Calculations on S on O's site in α-quartz GeO2 [P3121] (net spin 1 μB at charge +1 and 0 μB at charge 0) with DD-r2SCAN (remark: the same atoms are lower as another defect; such values missed their lab check) yield a vertical transition energy for radiative electron capture, initial charge state +1 of 3.99 eV, a vertical optical transition energy for electron ionization at q = 0 of 6.12 eV, a photon energy of vertical emission on hole capture at charge 0, if radiative of 1.70 eV and a Franck-Condon photoionization energy for hole release from charge +1 of 3.84 eV.
With r2SCAN, we obtain for In-doped antipolar orthorhombic Pbca HfO2 with 6.25% In on the cation sites and 1.56% charge-compensating O vacancies on the O sites (clamped to the polar phase's (111) plane at +2% biaxial strain, in its own lowest orientation, one quasi-random Hf30In2O63 cell) (remark: not checked against measurements) an energy relative to the polar o-phase (Pca2_1) film of -7.9 meV per formula unit.
Calculations on t-Hf0.5Zr0.5O2:Eu (P42/nmc) with 12.5% Eu on the cation sublattice and 3.12% charge-compensating V_O on the O sublattice (stress-free, one quasi-random Hf14Zr14Eu4O62 cell) with r2SCAN+rVV10 (remark: the tetragonal cell is distorted, and is tetragonal only on average; nearer to cubic than to tetragonal) yield a mean Z* of Eu of 4.08 e, a mean Z* of Hf of 5.24 e, a mean Z* of Zr of 5.35 e and a mean Z* of O of -2.66 e.
Calculations on the reaction MoCl5* + Al* → MoCl4* + AlCl* on Mo(110) precovered with 14.3 Al per nm² (1.12 nm² cell) with rev-vdW-DF2 (remark: this method missed its lab check on clean surfaces' barriers; it may split as it lands; a lower path, on which other bonds change too, may exist) yield an E_TS − E_IS, with the reactants adsorbed separately as the initial state of 0.78 eV.
Calculations on the reaction Co(tmeda)Cl2* → Co(tmeda)Cl* + Cl* on Si-terminated CoSi2(111) precovered with 8.1 H per nm² (1.49 nm² cell, tmeda: tetramethylethylenediamine) with harmonic transition-state theory on rev-vdW-DF2 (remark: this method missed its lab check on clean surfaces' barriers; an adsorbed state may be short-lived; it may split as it lands; the layer has a lower arrangement that the search missed; the barrier may be far too high, as the path may not begin at the reactant's lowest pose; the barrier may be far too high, as the top wasn't joined to the reactant; no saddle, as the path falls straight to the products; may be too fast, as any rise to the separated fragments isn't counted) yield a lg(k_fwd/s⁻¹) at 200 °C of 8.8, a lg(k_fwd/s⁻¹) at 300 °C of 9.3 and a lg(k_fwd/s⁻¹) at 400 °C of 9.7.
Calculations on the dissociation of [Ba(C2H4NO2)(H2O)8]⁺ into [Ba(C2H4NO2)(OH)(H2O)6], H2O and H⁺ in water (ligand, in any protonation state: glycinate) with PBE0-D3(BJ)/SMD//B3LYP-D4 with 12 explicit outer waters (remark: the same calculation in ωB97M-V/SMD missed its lab check; the method's mean absolute error on like measurements is 2.2 log units) yield an ionisation constant pKa at 25 °C of 13.1.
Calculations on polar orthorhombic ZrO2 (space group Pca2_1) with 6.25% of the cations replaced by La and 3.12% of the anions replaced by H (stress-free, one quasi-random Zr30La2O62H2 cell, uniform polarization reversal through the tetragonal structure) with r2SCAN (remark: the same calculation in r2SCAN+rVV10 missed its lab check; real films switch at far lower fields) yield a forward-switching intrinsic E_c, from the steepest gradient of the energy–polarization path of 9.5 MV/cm and an intrinsic coercive field from the maximum slope of the switching path, backward of 5.0 MV/cm.
Calculations on an ordered monolayer of the carboxylic acid C9H18O2 (R-COOH → RCOO* + H*, R = octyl, H* on a surface anion) on bare TiO2(110) in the rutile structure with optB88-vdW on rev-vdW-DF2 geometries (remark: not checked against measurements; sensitive to the slab's thickness; a small difference, which magnifies errors; at one density or more, not every molecule is bonded to the surface; at one density or more, protons moved, so the layer isn't quite the equation's product) yield a grafting energy per additional molecule between grafting densities of 3.49 and 5.23 nm⁻² (negative = favourable) of -1.8 eV.
With r2SCAN+rVV10//rev-vdW-DF2, we obtain for Ti(CH3)Cp adsorbed on Si/Ti-terminated C54-TiSi2(131) (axes a < b < c) (remark: the same calculation in rev-vdW-DF2 missed its lab check) a formation energy relative to Ti(s), CH4(g) and H2(g) of 3.39 eV.
With r2SCAN with a full core hole, we obtain for the O atom (of those within 4 Å) whose 1s level changes most at an O vacancy (charge 0) in a-InGaZnO (In:Ga:Zn = 1:1:2) (remark: such values missed their lab check; a learned potential made the glass; some sites may ionize in a larger cell; some sites aren't minima in HSE06; some sites include a lasting rearrangement of the glass) a ⟨E_onset⟩ of the O K edge (mean of 3 sites coordinated to 1 In + 1 Ga + 1 Zn, σ_abs = 0.25 Mb, broadening 1 eV, aligned to exp. ZnO peak) of 531.74 eV, a ⟨E_onset⟩ of the O K edge (mean of 7 sites coordinated to 1 In + 1 Ga + 2 Zn, σ_abs = 0.25 Mb, broadening 1 eV, aligned to exp. ZnO peak) of 532.00 eV, a mean E_onset at the O K edge (3 sites bonded to 1 In + 3 Zn, threshold 0.25 Mb, broadening 1 eV, calibrated to expt. ZnO peak) of 531.90 eV, a centre of gravity of the oxygen K-edge absorption spectrum over 528–548 eV, with 1 eV broadening and calibration to the measured peak of ZnO, averaged across 32 sites of 538.51 eV, a min E_centroid across 32 sites for O K-edge XAS (528–548 eV, 1 eV broadening, calibrated on the measured ZnO peak) of 537.92 eV and a centre of gravity of the oxygen K-edge X-ray absorption from 528 to 548 eV, with 1 eV broadening and the energy scale set by the measured ZnO peak, largest of 32 site values of 538.95 eV.
With HSE06 on r2SCAN geometries, we obtain for an O atom (bonded to 1 Ga and 3 Zn; 3.08 Å from the defect) at interstitial H (charge +1; as a hydroxyl; nearest metals Zn at 2.4 Å, Zn at 2.4 Å, Zn at 2.4 Å, Zn at 2.7 Å and Ga at 2.7 Å) in a-GaZnO (Ga:Zn = 1:1) (remark: such values missed their lab check; a learned potential made the glass; the sign means little, as η is near 1) a ¹⁷O QCC (C_Q) of -2.98 MHz.
With r2SCAN+rVV10, we obtain for a polar orthorhombic Hf0.5Zr0.5O2(001) thin film (space group Pca2_1) with silicon-terminated CoSi2(001) top and bottom electrodes shorted together (8 cation planes thick, ordered alloy, fluorite-type CoSi2 strained to fit the film, abrupt single-domain model, polarization counted from cubic fluorite, with 1 O added for each outermost cation at its top interface, polarized away from the top interface) (remark: not checked against measurements; the electrode is strained by up to 5.1%) a P_z(film center)/P_z(bulk) of 102 %.